Simulation summary

crystal  space group  system  theory  remark  result
Si  -  Ru interstitial defect (Ru(i)), neutral, 2 unpaired electrons, 1e20 defects/cm³  PBEsol (partly with r2SCAN force constants) + T-matrix and Boltzmann transport  the same calculation in r2SCAN missed its lab check; leaves out scattering by the defect's spin or reorientation; from a small supercell, whose images affect the defect strongly  reduction of the lattice thermal conductivity at 300 K 57 %; added thermal resistivity at 300 K 10 m K/kW
Ta$_{2}$AlC  P6$_{3}$/mmc  Mn on the C site  r²SCAN  not checked against measurements  solution energy (against bulk Mn and diamond) 6.24 eV
Hf(NEtMe)4 adsorbed on hydroxylated bixbyite In2O3(111), with 3.4 bridging OH per nm²  -  coverage 0.56 per nm², intact  r2SCAN+rVV10  at best metastable, as a reacted form is lower in r2SCAN+rVV10; a bond of the surface opens  shortest bond from adsorbate N to surface In 2.43 Å; shortest bond from adsorbate Hf to surface O 2.18 Å; shortest hydrogen bond (O-H···N, from the surface's H to the acceptor) 1.80 Å; largest change in Hf-N bond length on adsorption 0.260 Å; largest change in C-N bond length on adsorption 0.030 Å; largest change in C-H bond length on adsorption -0.013 Å
bare GaN(10-10)  -  N atom (in H3N2; bonded to H and N, and to Ga of the surface) of the adsorbed product of the step N2H4 → NHNH2* + H* (N2H4 dissociates at a bond to H), coverage 1.01 per nm²  r2SCAN ΔSCF on r2SCAN+rVV10 geometries  its lab check passed, but had no case like this; the product may have lower forms  core-level N 1s binding energy (from the vacuum level of the adsorbate-free surface, calibrated to one measured line) 403.71 eV; core-level N 1s binding-energy shift (relative to the substrate's own line) 1.92 eV; initial-state part of the N 1s shift (relative to the substrate's own line) 0.53 eV; final-state (screening) part of the N 1s shift (relative to the substrate's own line) 1.39 eV
amorphous SiO2 on amorphous InGaZnO4  -  In atom (bonded to 5 O at 2.08 to 2.20 Å; 3.4 Å from the defect's centre; 6.4 Å into the amorphous InGaZnO4 from the other interface) at an O vacancy with added 2 H (charge +4; 6.0 Å into the amorphous InGaZnO4 from the interface) in a stack  HSE06 ΔSCF  atoms' shifts narrowly missed their lab check; one small model of the interface; includes a wider rearrangement of the stack; an unsure alignment; the passivant doesn't stay bonded at the defect  core-level In 3d binding-energy shift (relative to the mean line inside the amorphous InGaZnO4 without the defect) 1.00 eV
bare Al(111)  -  surface Al atom (bonded to 9 Al, and to Ga of the adsorbate; 0.1 Å above the adsorbate-free surface's top heavy atom; one of 3 alike) beside reacted GaEt3 (split into C4H10Ga (on Al) and C2H5 (on Al)), coverage 0.91 per nm²  RPBE ΔSCF on r2SCAN+rVV10 geometries  its lab check passed, but had no case like this; other products may be lower  core-level Al 2p3/2 binding energy (from the Fermi level, calibrated to one measured line) 72.60 eV; core-level Al 2p3/2 binding-energy shift (relative to the substrate's own line) -0.04 eV
decomposition of CH3C(CH3)CH3* to CH3C(CH2)CH3* + H* over silicon-terminated tetragonal WSi2(112) with preadsorbed nitrogen (7.2 atoms/nm²)  -  1.24 nm² cell  harmonic transition-state theory on RPBE//rev-vdW-DF2  the surface itself rearranges  log10 of the forward rate constant in s⁻¹ (200 °C) -4.3; log10 of the forward rate constant in s⁻¹ (300 °C) -1.3; log10 of the forward rate constant in s⁻¹ (400 °C) 0.9; log10 of the backward rate constant in s⁻¹ (300 °C, per site at unit coverages) 2.9
Si dangling bond (backed by two O and one Si) with added O near the interface of SiO2 on Si0.75Ge0.25(110) strained to Si  -  1.4 Å into the amorphous SiO2 from interface 1  r²SCAN  one site in one model; shallow levels aren't counted; a lower structure may be missing; the passivant also bonds to other atoms  stable charge across the gap of Si0.75Ge0.25 -1 e
(0001) face of wurtzite-structure ZnO after hydroxylation, carrying 5.6 OH bridges per nm²  -  surface Zn atom (bonded to 3 O, and to N of the adsorbate; 1.1 Å below the adsorbate-free surface's top heavy atom) beside the adsorbed product of the step O-Sn(iPr)(NMe2)2* + H2O → O-Sn(iPr)(NMe2)(OH)* + HNMe2 (earlier: Sn(iPr)(NMe2)3 binds at O-H and loses NMe2 as HNMe2), coverage 0.92 per nm²  r2SCAN on r2SCAN+rVV10 geometries  the slab has an unscreened polarization field; the product may have lower forms  Bader charge of Zn (ground state) 1.24 e; Bader charge of Zn (with the core hole, counting its charge) 1.80 e
O vacancy near the o-Hf0.5Zr0.5O2(100)/a-Al2O3 interface  -  1.3 Å into the amorphous Al2O3 from interface 1, total charge 0, reaction: the O vacancy + H2 → 2 H on its cations  RPBE  one path at one site in one model; the H2 is bound to the site; not checked against measurements  reverse barrier 2.04 eV
amorphous 2:3:1 indium-gallium-zinc oxide  -  In atom (bonded to 6 O at 2.09 to 2.30 Å), defect-free, quenched sample 5  HSE06 on r2SCAN geometries  such values missed their lab check, which had only other elements; a learned potential made the glass; the sign means little, as η is near 1  quadrupole coupling C_Q of ¹¹⁵In -113 MHz
CO2 on Si-terminated tetragonal MoSi2(112) with 12.1 preadsorbed O atoms per nm²  -  1.24 nm² cell  rev-vdW-DF2  the surface itself rearranges; the layer rearranges into a higher form than its reference, and a lower one may exist; the layer has a lower arrangement that the search missed; may include a further rebuilding of the surface  net Bader charge on the adsorbate -1.66 e; work function change on adsorption -0.06 eV; highest harmonic wavenumber of the adsorbate 1159 cm-1
a single S adatom on Mg(0001)  -  -  RPBE  not checked against measurements  adsorption energy from the free atom (negative if bound) -4.926 eV
single Br atom on free-standing 1L h-BN with a four-atom vacancy of one N plus its three first neighbours  -  at the transition state for passing through  rev-vdW-DF2 on r2SCAN+rVV10 geometries  bonds of the sheet break open; the top is no saddle, but the path's highest minimum  net spin moment 1 μB; size of the largest atomic moment that opposes the main one (in its PAW sphere) 0.40 μB; size of the largest atomic moment (in its PAW sphere) 0.42 μB
N on O's site in amorphous Ga-Zn oxide (Ga:Zn = 2:1)  -  at an O site originally bonded to Ga at 1.80 Å, Ga at 1.84 Å, Zn at 2.13 Å  HISS  a learned potential made the glass; not checked against measurements, and a related check on crystals missed; one site in one model  transition level below conduction band (+1/-1) 1.84 eV; transition level above valence band (+1/-1) 1.96 eV
CH2NH2(ads) → CHNH2(ads) + H(ads) on Si-terminated Mo5Si3(110)  -  -  harmonic transition-state theory on r2SCAN+rVV10//rev-vdW-DF2  the same calculation in rev-vdW-DF2 missed its lab check on barriers  log10 of the forward rate constant in s⁻¹ (200 °C) 4.2; log10 of the forward rate constant in s⁻¹ (300 °C) 5.6; log10 of the forward rate constant in s⁻¹ (400 °C) 6.6; log10 of the backward rate constant in s⁻¹ (300 °C, per site at unit coverages) 4.1
P21/c Hf0.5Zr0.5O2 with 6.25% of the cations replaced by Al and 3.12% by W  -  stress-free, one quasi-random Zr15Hf14Al2WO64 cell  GGA-PBEsol  not checked against measurements  energy relative to the polar Pca21 phase -49.8 meV per formula unit
surface reaction SiHCl3* → SiHCl2* + Cl* on CsCl-type RuSi (110), Ru/Si-terminated, carrying 14.4 Si per nm² beforehand  -  0.97 nm² cell  harmonic transition-state theory on rev-vdW-DF2  this method missed its lab check on clean surfaces' barriers; the surface itself rearranges  log10 of the forward rate constant in s⁻¹ (200 °C) 4.6; log10 of the forward rate constant in s⁻¹ (300 °C) 5.9; log10 of the forward rate constant in s⁻¹ (400 °C) 6.9; log10 of the backward rate constant in s⁻¹ (300 °C, per site at unit coverages) 1.3; log10 of the reaction probability per collision from the gas (300 °C) -6.8
zircon-type HfO4Si  -  F on the O site (FO), net spin 0 μB at charge +1 and 1 μB at charge 0  HISS  one charge is never the lowest (negative U)  mass-weighted displacement ΔQ between the charge states (+1/0) 4.86 amu^½ Å; largest displacement of an atom between the charge states (+1/0) 0.70 Å
monoclinic HfO2  -  Ni interstitial defect (Ni(i)), in its lowest form at each charge  HSE  not checked against measurements  relaxation volume (charge 0) 4.7 Å³; slope of the formation energy with tensile biaxial strain in the (001) plane (charge 0) -117 meV/%; slope of the formation energy with tensile strain under uniaxial stress along [100] (charge 0) -13 meV/%
(101) surface of α-cristobalite SiO2 with 4.9 Q³ silanols/nm²  -  band of the bend of OH bonded to Si (mixed with the Si-O stretch of OH bonded to Si; motion of the slab's own bonds; 3 modes per cell) at the reacting site after the step O-SiMe3* + HfCl4 → O-HfCl3* + SiMe3Cl (earlier: SiMe3(NMe2) binds at O-H and loses NMe2 as HNMe2), 1.6 nm² cell  r2SCAN+rVV10  the product may have lower forms; less sure, as it couples to atoms that were held  share of the named motion in the band 62 %
amorphous 2:1:2 indium-gallium-zinc oxide  -  Zn atom (bonded to 4 O at 1.94 to 2.01 Å), defect-free, quenched sample 6  r²SCAN  such values missed their lab check; a learned potential made the glass  quadrupole coupling C_Q of ⁶⁷Zn 11.2 MHz; field-gradient asymmetry η 0.09
parallel CdI2-type ZnBr2-on-HfSe2 bilayer in AbC AbC registry  -  sites lettered from the bottom, anions in capitals, strained to a common lattice  rev-vdW-DF2  not checked against measurements  electrostatic potential step (vacuum above minus below) 96.7 mV; interlayer shear mode of rigid layers 14.5 cm-1; interlayer breathing mode of rigid layers 28.3 cm-1
amorphous Al2O3 on amorphous InGaZn4O7  -  Mg on Zn's site with added H (charge +1; 2.2 Å into the amorphous InGaZn4O7 from the interface; nearest its centre are O at 1.7 Å, Zn at 2.2 Å and Mg at 2.2 Å) in a stack  PBEsol on HSE06 geometries  atoms' shifts narrowly missed their lab check; one small model of the interface  initial-state Zn 2p binding-energy shift caused by the defect (one atom 4.2 Å from the defect's centre) 0.25 eV; initial-state In 3d binding-energy shift caused by the defect (one atom 4.7 Å from the defect's centre) 0.33 eV; initial-state Al 2p binding-energy shift caused by the defect (one atom 4.8 Å from the defect's centre) 0.19 eV; initial-state O 1s binding-energy shift caused by the defect (one atom 4.9 Å from the defect's centre) 0.23 eV